InGaZnO$_{4}$ in the amorphous state, Zn atom (bonded to 4 O; 3.12 Å from the defect) at interstitial H (charge -1; as a hydroxyl; nearest metals Zn at 2.5 Å, Ga at 2.7 Å, Zn at 2.7 Å, In at 2.8 Å and Zn at 2.8 Å) by DFT-r2SCAN (remark: such values missed their lab check; a learned potential made the glass; metals trap two of the electrons, and in HSE06 such forms are almost never as stable as charge +1; includes a lasting rearrangement of the glass) -> quadrupole coupling C_Q of ⁶⁷Zn 28.7 MHz, field-gradient asymmetry η 0.04
amorphous In-Ga-Zn oxide (In:Ga:Zn = 1:3:6), Zn atom (with a share of the trapped electrons; neighbours O at 1.93 and 1.98 Å; nearest metal Zn at 2.47 Å; 1.63 Å from the defect) at an O vacancy holding one H (charge -1; as H on metal; the missing O was bonded to 1 Ga and 3 Zn; nearest metals Zn at 1.4 Å, Zn at 1.4 Å, Zn at 1.6 Å, Zn at 3.4 Å and Zn at 3.4 Å) by HSE06 on r2SCAN geometries (remark: such values missed their lab check; a learned potential made the glass; metals trap two of the electrons, and in HSE06 such forms are almost never as stable as charge +1) -> quadrupole coupling C_Q of ⁶⁷Zn 46.0 MHz, field-gradient asymmetry η 0.38
amorphous indium gallium zinc oxide with an atomic ratio of In:Ga:Zn = 3:1:2, Zn atom (bonded to 4 O; 3.03 Å from the defect) at an O vacancy (charge +2; the missing O was bonded to 1 In, 1 Ga and 2 Zn; nearest metals Ga at 1.9 Å, In at 2.4 Å, Zn at 2.4 Å, Zn at 2.9 Å and Zn at 3.0 Å) by LAK on r2SCAN geometries (remark: such values missed their lab check; a learned potential made the glass; includes a lasting rearrangement of the glass) -> quadrupole coupling C_Q of ⁶⁷Zn 25.2 MHz
amorphous indium-zinc oxide (1:3 In:Zn), Zn atom (bonded to 4 O; 3.55 Å from the defect) at an O vacancy holding one H (charge +1; as H on metal; the missing O was bonded to 1 In and 3 Zn; nearest metals Zn at 1.9 Å, Zn at 2.0 Å, In at 2.3 Å, Zn at 2.4 Å and Zn at 3.1 Å) by DFT-r2SCAN (remark: such values missed their lab check; a learned potential made the glass; the sign means little, as η is near 1) -> quadrupole coupling C_Q of ⁶⁷Zn -21.7 MHz, field-gradient asymmetry η 0.90
amorphous indium gallium zinc oxide with an atomic ratio of In:Ga:Zn = 3:2:1, Zn atom (bonded to 5 O; 4.00 Å from the defect) at an O vacancy (charge 0; the missing O was bonded to 3 In and 1 Ga; nearest metals Ga at 1.4 Å, In at 1.8 Å, In at 2.3 Å, In at 2.9 Å and Ga at 3.7 Å) by DFT-r2SCAN (remark: such values missed their lab check; a learned potential made the glass; the structure isn't a minimum in HSE06) -> quadrupole coupling C_Q of ⁶⁷Zn -23.2 MHz, field-gradient asymmetry η 0.72
amorphous indium gallium zinc oxide with an atomic ratio of In:Ga:Zn = 5:1:3, Zn atom (bonded to 4 O; 2.42 Å from the defect) at interstitial H (charge +1; as a hydroxyl; nearest metals Zn at 2.4 Å, In at 2.7 Å, In at 2.9 Å, In at 2.9 Å and In at 2.9 Å) by LAK on r2SCAN geometries (remark: such values missed their lab check; a learned potential made the glass; includes a lasting rearrangement of the glass) -> quadrupole coupling C_Q of ⁶⁷Zn -16.9 MHz
amorphous indium gallium zinc oxide with an atomic ratio of In:Ga:Zn = 2:1:3, Zn atom (bonded to 4 O; 2.51 Å from the defect) at interstitial H (charge -1; as a hydroxyl; nearest metals Zn at 2.5 Å, Zn at 2.6 Å, In at 2.7 Å, In at 2.9 Å and Zn at 2.9 Å) by HSE06 on r2SCAN geometries (remark: such values missed their lab check; a learned potential made the glass; it may ionize in a larger cell; metals trap two of the electrons, and in HSE06 such forms are almost never as stable as charge +1) -> quadrupole coupling C_Q of ⁶⁷Zn 39.2 MHz
amorphous indium gallium zinc oxide with an atomic ratio of In:Ga:Zn = 4:2:3, Zn atom (bonded to 4 O; 2.46 Å from the defect) at interstitial H (charge +1; as a hydroxyl; nearest metals Zn at 2.5 Å, In at 2.6 Å, Ga at 2.6 Å, In at 3.3 Å and Ga at 3.4 Å) by LAK on r2SCAN geometries (remark: such values missed their lab check; a learned potential made the glass; includes a lasting rearrangement of the glass; the sign means little, as η is near 1) -> quadrupole coupling C_Q of ⁶⁷Zn -27.7 MHz
amorphous In-Ga-Zn oxide (In:Ga:Zn = 2:1:1), Zn atom (bonded to 4 O; 1.80 Å from the defect) at an O vacancy (charge +2; the missing O was bonded to 2 In and 2 Zn; nearest metals Zn at 1.8 Å, Zn at 2.1 Å, In at 2.3 Å, In at 2.7 Å and Ga at 3.3 Å) by LAK on r2SCAN geometries (remark: such values missed their lab check; a learned potential made the glass; includes a lasting rearrangement of the glass) -> quadrupole coupling C_Q of ⁶⁷Zn -28.8 MHz
amorphous In-Ga-Zn oxide (In:Ga:Zn = 1:1:4), Zn atom (bonded to 5 O at 1.91 to 2.19 Å), defect-free, quenched sample 3 by HSE06 on r2SCAN geometries (remark: such values missed their lab check; a learned potential made the glass) -> quadrupole coupling C_Q of ⁶⁷Zn -16.5 MHz
amorphous In-Zn oxide (In:Zn = 1:1), Zn atom (neighbours O at 1.93, 1.95 and 2.06 Å; H at 1.71 Å; nearest metal Zn at 2.97 Å; 1.71 Å from the defect) at an O vacancy holding one H (charge -1; as H on metal; the missing O was bonded to 1 In and 3 Zn; nearest metals Zn at 1.8 Å, Zn at 2.1 Å, In at 2.2 Å, Zn at 2.4 Å and Zn at 3.3 Å) by HSE06 on r2SCAN geometries (remark: such values missed their lab check; a learned potential made the glass; it may ionize in a larger cell; metals trap two of the electrons, and in HSE06 such forms are almost never as stable as charge +1) -> quadrupole coupling C_Q of ⁶⁷Zn -17.8 MHz, field-gradient asymmetry η 0.84